Calculated properties

When orthorhombic YCu2Zn in #62 is calculated with MACE-MPA-0 (machine-learned potential), the arithmetic mean of the Voigt and Reuss shear moduli is 30.58 GPa, the Young's modulus (Voigt–Reuss–Hill average) is 81.37 GPa, the polycrystalline Poisson's ratio ν (Hill average) is 0.330, the polycrystalline longitudinal sound velocity is 4.218 km/s, the S-wave velocity of the polycrystalline material is 2.123 km/s and the θD from elastic constants is 274.5 K. We ran PBE0 on monoclinic Al5GaNP3As2 in #6 and found that its calculated E_gap is 1.56 eV. We ran HSE06 on the (10-10) surface of Y3NiIn5 in P-62m (12.8 Å film) (remark: doubtful) and found that its electron work function is 3.69 eV. When a copper substitutional on nickel in tetragonal BaCaNi2Si2 in #99 (1 out of 8) is calculated with HSE03+SOC, the density of states N(E) averaged over approximately EF ± 0.4 eV is 0.570 states/eV per atom. When a (100) surface slab of Pt4NiCu5 (around 13 Å in thickness, indices relative to the ordered structure's axes, outermost Cu exchanged for Co) is calculated with PBEsol, the total magnetic moment per atom is 0.37 μB per atom. We ran r2SCAN on a lithium substitutional on palladium in tetragonal Nb2Pd in #129 (1 out of 8) and found that its a is 3.294 Å, its c is 9.360 Å, its average of the 14 shortest interatomic distances from the doping site is 2.939 Å and its ΔV/V (per-atom volumes) is -0.423 %. We ran TPSS on hexagonal Hf5Ge4 in #193 and found that its density of states N(E) averaged over approximately EF ± 0.4 eV is 0.451 states/eV per atom. When the orthorhombic Hf3Rh2PdGaAl2 (010) surface in #38 (d_slab = 6.2 Å) is calculated with HSE06, the calculated E_gap is 0.00 eV. We ran r2SCAN+D3(BJ)-ATM on a chlorine substitutional on selenium (next to 1 Si and 1 Sn) in monoclinic SnGe2SiSe8 in #3 (1 out of 16) and found that its total magnetic moment per cell is 1 μ_B and its maximum spin magnetic moment on a single atom is 0.214 μ_B. When a neutral B-on-Ga antisite (site 1 of 3) in Ga3Al2BAs6 in P3m1 (48-atom cell, from the pure elements) is calculated with SevenNet-0+D3(BJ) (machine-learned potential), the formation energy is 1.29 eV. We ran r2SCAN on the tetragonal V8Cr (101) surface in #139 (d_slab = 5.6 Å) and found that its density of states N(E) averaged over approximately EF ± 0.2 eV is 1.306 states/eV per atom. When a nickel substitutional on manganese in cubic MnFeSi2 in #225 (1 out of 8) is calculated with r2SCAN+rVV10, the energy of substitution is -0.80 eV. When a (101) surface slab of LaSc5Zn4 (ca. 10 Å thick, in the ordered crystal's own setting) is calculated with vdW-DF2, the density of states N(E) averaged over approximately EF ± 0.2 eV is 1.438 states/eV per atom. We ran mBEEF on the (11-20) surface of MgPbSe2 in R3m (6.0 Å film) and found that its E_vac − E_VBM is 5.37 eV. When Sb substituting for Au in Nb3Au2 in I4/mmm (1 in 10) is calculated with PET-MAD-S 1.6 (machine-learned potential), the energy of substitution is 0.40 eV. We ran optB88-vdW on a bismuth substitutional on tungsten in δ-tungsten mononitride in #187 (1 out of 18) (remark: doubtful: it includes the strain energy of another functional's geometry) and found that its energy of substitution is 3.47 eV. We ran r2SCAN on Cu2Sb-type manganese aluminum germanide in #129 and found that its bulk modulus K is 111 GPa. We ran HSE06 on a (100) surface slab of Fe3Pt (approximately 7 Å thick) and found that its total magnetic moment per atom is 2.45 μB per atom. We ran HSE06 on a rhodium substitutional on aluminum in cubic manganese aluminum in #221 (1 out of 16) (remark: doubtful) and found that its total magnetic moment per cell is 61.35 μ_B. We ran PBEsol+D3(BJ) on the rhombohedral Cd3Zn2S2Se3 (11-20) surface in #160 (d_slab = 4.1 Å) and found that its calculated lowest direct band-gap energy E_dir is 2.474 eV. When As substituting for Se (2-fold site) in Na2ZnGe2Se6 in Fmmm (1 in 24) is calculated with HSE06, the energy of substitution is 1.62 eV. When the (001) surface of CsAlSe2 in C2/c (22.2 Å film) is calculated with HSE06, the electron affinity χ is 2.19 eV. We ran MS-PBEl on a neutral tellurium-on-selenium antisite in orthorhombic MgHg3Se2Te2 in #35 (supercell size: 32 atoms, reference: pure elements) and found that its formation energy is 0.13 eV. We ran PBEsol on a neutral Pt vacancy in FePtCu2 in P4mm (32-atom cell) and found that its density of states N(E) averaged over approximately EF ± 0.4 eV is 0.693 states/eV per atom, its spin polarization near the Fermi level is -38.58 %, its total magnetic moment per cell is 23.55 μ_B and its maximum spin magnetic moment on a single atom is 2.751 μ_B. We ran HSE06 on a dysprosium substitutional on yttrium in cubic yttrium hexaboride in #221 (1 out of 8) and found that its density of states N(E) averaged over approximately EF ± 0.4 eV is 0.128 states/eV per atom, its spin polarization near the Fermi level is -17.43 %, its total magnetic moment per cell is 4.213 μ_B and its maximum spin magnetic moment on a single atom is 4.220 μ_B. We ran HSE06 on the monoclinic Fe9Ge (010) surface in #12 (d_slab = 6.0 Å) and found that its calculated E_gap is 0.00 eV. When a nickel substitutional on titanium (6-fold site) in epsilon-titanium monoxide (1 out of 18) is calculated with r2SCAN (remark: doubtful: a label or description may not fit the structure that was computed), the average of the 6 shortest interatomic distances from the doping site is 2.192 Å. When the (11-20) surface of SrIrGaO6 in P312 (10.3 Å film) is calculated with EV93, the E_vac − E_VBM is 5.37 eV. When the orthorhombic SnGeSSe (100) surface in #59 (d_slab = 9.9 Å) is calculated with SG4 (remark: doubtful), the electron work function is 4.05 eV. When the trigonal NaTl2CrCl6 (10-10) surface in #164 (d_slab = 17.9 Å) is calculated with HSE12s, the E_vac − E_VBM is 7.59 eV. When a zirconium substitutional on hafnium (next to 2 C and 4 N) in tetragonal Hf3CN2 in #123 (1 out of 24) is calculated with PBEsol, the energy of substitution is 0.01 eV. When the monoclinic Ba2MnB2O6 (100) surface in #12 (d_slab = 12.5 Å) is calculated with r2SCAN (remark: not the ground state), the electron affinity χ is 0.59 eV.